First-principles data

Compound & Space group & Theory & Result \\
\hline
YAl3Cl12 & P3112 & r²SCAN+SOC & valence-band spin splitting 7 meV; valence-band spin-splitting constant 0.06 eV Å; CB spin splitting 0.00 meV \\
chalcopyrite zinc tin nitride & - & r²SCAN+SOC & valence-band spin splitting 0.00 meV; CB spin splitting 0.00 meV \\
Ag2HgSnF8 & P2/m & r²SCAN+SOC & valence-band spin splitting 0.00 meV; valence-band spin-splitting constant 0.00 eV Å; CB spin splitting 0.00 meV; CB spin-splitting coefficient α 0.00 eV Å \\
MgSb2H4F16 & P-1 & r²SCAN+SOC & valence-band spin splitting 0.00 meV; valence-band spin-splitting constant 0.00 eV Å; CB spin splitting 0.00 meV; CB spin-splitting coefficient α 0.00 eV Å \\